AgMoSSb [P63mc]; r2SCAN+rVV10; net magnetization 0.00 μB/atom